Computed values

We ran r²SCAN on Y/P co-substituted HfO$_{2}$ (monoclinic, P21/c) with cation fractions of 6.25% and 6.25%, respectively (relaxed lattice parameters and positions (zero stress), one Hf$_{28}$Y$_{2}$P$_{2}$O$_{64}$ SQS, no configurational averaging) (remark: not checked against measurements) and found that its shortest edge of the pseudocubic cell is 5.158 Å, its middle edge of the pseudocubic cell is 5.166 Å and its longest edge of the pseudocubic cell is 5.368 Å.
We ran DFT-LDA on antipolar orthorhombic (Pbca) Hf0.75Zr0.25O2 with Ga on 6.25% of the cation sites and compensating vacancies on 1.56% of the O sites (stress-free, one quasi-random Hf23Zr7Ga2O63 cell) (remark: not checked against measurements) and found that its shortest edge of the pseudocubic cell is 4.950 Å, its middle edge of the pseudocubic cell is 5.007 Å and its longest edge of the pseudocubic cell is 5.165 Å.